First-principles data

Q: What does PBE give for BaSrAl4 [F-43m]?
A: The magnetic moment is 0.00 μ_B/atom.

Q: What does PBEsol give for UB2O6 [C2/c]?
A: The magnetic moment is 0.00 μ_B/atom.

Task: estimate the r2SCAN+rVV10 result for NaAsS2 [Cc].
Answer: magnetic moment 0.00 μ_B/atom

Task: estimate the HSE06 result for Sr2GaSbO6 [R3].
Answer: magnetic moment 0.00 μ_B/atom

Q: What does r2SCAN+D4 give for HgCdO2 [C2/m]?
A: The magnetic moment is 0.00 μ_B/atom.

Task: estimate the r2SCAN+rVV10 result for Cs2AlBrF4 [P4/mmm].
Answer: magnetic moment 0.00 μ_B/atom

Task: estimate the r2SCAN+rVV10 result for hexagonal ZnIn2S4 [P63mc].
Answer: magnetic moment 0.00 μ_B/atom

Task: estimate the r2SCAN+rVV10 result for Li2Br3O2(ClO2) [Cm].
Answer: magnetic moment 0.00 μ_B/atom

Task: estimate the HSE06 result for NaSCN [R3m].
Answer: magnetic moment 0.00 μ_B/atom

Q: What does r2SCAN+rVV10 give for Na2LiAlF6 [R3]?
A: The magnetic moment is 0.00 μ_B/atom.

Task: estimate the r2SCAN result for Sc2H2S [P63/mmc].
Answer: magnetic moment 0.00 μ_B/atom

Task: estimate the r2SCAN result for BiNbO4 [I41/a].
Answer: magnetic moment 0.00 μ_B/atom

Q: What does HSE06 give for CuAlSeS [Pmm2]?
A: The magnetic moment is 0.00 μ_B/atom.

Task: estimate the r2SCAN result for Ta2SbS4 [R3m].
Answer: magnetic moment 0.00 μ_B/atom

Task: estimate the PBE result for Ba4Hg3 [I-43d].
Answer: magnetic moment 0.00 μ_B/atom

Q: What does r2SCAN+rVV10 give for Rb3Tl2Cl5 [P4/mmm]?
A: The magnetic moment is 0.00 μ_B/atom.

Task: estimate the r2SCAN result for Ti6C [R-3m].
Answer: magnetic moment 0.00 μ_B/atom

Q: What does r2SCAN+rVV10 give for LiSm3SiS7 [P63] (remark: 4f moments left out)?
A: The magnetic moment is 0.00 μ_B/atom.

Task: estimate the r2SCAN+rVV10 result for SmAgS2 [R-3m] (remark: 4f moments left out).
Answer: magnetic moment 0.00 μ_B/atom

Q: What does r2SCAN give for BaAuSn3 [I4mm]?
A: The magnetic moment is 0.00 μ_B/atom.

Q: What does r2SCAN give for Li2O2 [P-62m]?
A: The magnetic moment is 0.00 μ_B/atom.

Task: estimate the PBEsol result for VMoP2 [P-6m2].
Answer: magnetic moment 0.00 μ_B/atom

Task: estimate the r2SCAN result for BaPd2H3 [Cmmm].
Answer: magnetic moment 0.00 μ_B/atom

Task: estimate the PBEsol result for AcNiSi3 [I-4m2].
Answer: magnetic moment 0.00 μ_B/atom